Simulation summary

1. Ba6InGaO10 (I-42m): HSE (remark: doubtful: the cell and its end members may not have kept one structure) energy of mixing from Ba3GaO5 and Ba3InO5 in the I4/mcm structure 7.294 meV/atom